Computed values

With r²SCAN, we obtain for interstitial C near the interface between nitrided SiO₂ and the polar faces of 4H-SiC (2.2 Å into the amorphous SiO2 from interface 2, the C face, (000-1), of 4H-SiC against nitrided SiO2, bonded to 1 O + 1 Si at charge +2, bonded to 1 O + 2 Si at charge -2) (remark: one site in one model; shallow levels aren't counted; includes a wider rearrangement of the stack) a thermodynamically stable charge state with EF at the 4H-SiC valence band maximum of 2 e and a q(EF = EC), 4H-SiC of 0.00 e.